1. ordered RuGe0.5Si0.5 in P4/mmm: r²SCAN per-atom electron population of the occupied Ru(4d) states 7.5, occupied Ru 4d band center relative to the Fermi level -3.36 eV, per-atom electron population of the occupied Ge(4s) states 1.2, occupied Ge 4s band center relative to the Fermi level -10.47 eV, per-atom electron population of the occupied Ge(4p) states 2.5, occupied Ge 4p band center relative to the Fermi level -5.50 eV